Computed values

We ran r²SCAN on a substitutional potassium impurity at the cesium site in Cs2CdPb (Cmcm) (dopant: K, 12.5%) and found that its theoretical widest gap in the density of states around EF is 0.461 eV and its theoretical energy separation between the highest filled and lowest empty states is 0.461 eV.